Computed values

Within DFT-r2SCAN, Y<sub>5</sub>Sc<sub>4</sub> [I4/mmm, No. 139] is found to have a bulk modulus of 43 GPa. BaPdF<sub>4</sub> [I4/mcm, No. 140] was studied in DFT-r2SCAN, where its bulk modulus equals 62 GPa. Within DFT-r2SCAN, Ti<sub>4</sub>Cu<sub>2</sub>Ga<sub>5</sub> [P2/m, No. 10] is found to have a bulk modulus of 122 GPa. Within DFT-r2SCAN, NbVSi<sub>2</sub>As<sub>2</sub> [P4mm, No. 99] is found to have a bulk modulus of 158 GPa. SrCd2 [Imma] was studied in DFT-r2SCAN, where its bulk modulus equals 36 GPa. Within DFT-r2SCAN, Ca<sub>2</sub>Pt<sub>2</sub>Al [C2/c, No. 15] is found to have a bulk modulus of 84 GPa. Co2GaGe [P4/mmm] was studied in DFT-r2SCAN, where its bulk modulus equals 182 GPa. LaAu<sub>2</sub>Sn [P6<sub>3</sub>/mmc, No. 194] was studied in DFT-r2SCAN, where its bulk modulus equals 85 GPa.